Calculations on Na12Nb4O15(O2) (P1) with r²SCAN yield a total magnetic moment per atom of 0.00 μB per atom. Calculations on MoTeO6 (P2_1, #4) with r2SCAN+U yield a K_0 of 80 GPa. With r²SCAN, we obtain for Zn7BeTeSe7 (R3m, #160) an average volume per atom of 22.7 Å³ per atom. With r²SCAN, we obtain for TaNb2N3 (R32) a crystallographic density D_x of 10.45 g/cm^3, a cohesion energy of 7.20 eV per atom and a N(E_F) of 0.041 per eV per atom. With r2SCAN+rVV10, we obtain for LaAcN2 (Pc) a crystallographic density D_x of 8.21 g/cm^3, an energy relative to competing phases of 1 meV per atom and a cohesion energy of 5.89 eV per atom. With r2SCAN+rVV10, we obtain for a neutral tellurium-site vacancy in Na2Ba3HgPo2Te2 (R-3m, #166) a total magnetic moment difference (cell with one vacancy minus perfect cell) of 0.00 μB. Calculations on double perovskite barium magnesium tungstate with HSE06 yield a calculated bandgap of 4.42 eV. With r2SCAN+U (on a learned potential's structures, which DFT didn't relax again where its forces were small, with any size correction from that potential's own relaxations), we obtain for β-BiFeO3 (Pnma) (remark: here with no correction for the supercell's size) a diffusion barrier of interstitial copper along the most favourable path of 0.77 eV. With a fit to the RPA's screening (on r2SCAN's bands), we obtain for PtGeSe (P2_13, #198) a range-separation parameter of the model dielectric function of 1.34 Å⁻¹. With r2SCAN+rVV10, we obtain for ordered Mg0.8Zn0.2O (C2/c, #15) a rigidity modulus of 123 GPa and a Young's modulus of 299 GPa. Calculations on CaBe5 (P6/mmm, #191) with PBEsol yield an average volume per atom of 11.6 Å³ per atom. With r²SCAN, we obtain for Ti9N7 (113) (P-1, #2) a surface formation energy of 1.68 J m-2. Calculations on Ta5AlC6 (C2/m) with r²SCAN yield a rigidity modulus of 221 GPa and a Young's modulus of 538 GPa. Calculations on the (010) surface of monocalcium aluminate (CaAl2O4) (P2_1/m, #11) with r²SCAN yield an ionization potential (IP) of 5.61 eV. With RPBE, we obtain for Mg4Rh7P6 (111) (Im-3m, #229) an E_ads(O) from RPBE of 0.16 eV, a *CO adsorption energy ΔE from RPBE of -1.07 eV and a RPBE adsorption energy difference ΔE_O − ΔE_CO of 1.23 eV. Calculations on Cs2KYH6 (11-23) (R-3m, #166) with r²SCAN (remark: perhaps lowered by a distortion) yield a surface formation energy of 0.25 J m-2. With HSE06, we obtain for Y8O7(O2)5 (P-1, #2) a calculated bandgap of 5.29 eV. Calculations on ReAl2 (Immm, #71) (nonmagnetic calculation) with r²SCAN yield a crystallographic density D_x of 9.28 g/cm^3, a cohesion energy of 5.20 eV per atom and a N(E_F) of 0.642 per eV per atom. Calculations on a substitutional phosphorus impurity at the sulfur site in ordered ZnSe0.125S0.875 (Pm, #6) with r2SCAN+rVV10, against HSE06's band edges yield an E_A − E_V of the dopant of 0.80 eV and a deepest defect level measured from the nearest band edge of 0.80 eV. Calculations on CuGa2O3(OH) (P2_1/m, #11) with r2SCAN+D4 yield a rigidity modulus of 59 GPa and a Young's modulus of 155 GPa. With rev-vdW-DF2, we obtain for PdGaGeIr2SiTe3 (P2_1/c, #14) a total magnetic moment per atom of 0.00 μB per atom. Calculations on Zr20Sb12N3Br (P-31m, #162) with r²SCAN yield a heat of formation of -1.00 eV per atom. With r²SCAN, we obtain for Sc13Ge16 (Cmmm, #65) an average volume per atom of 19.5 Å³ per atom. With HSE06, we obtain for CsNdTe2 (R-3m, #166) (remark: 4f moments left out) a total magnetic moment per atom of 0.00 μB per atom.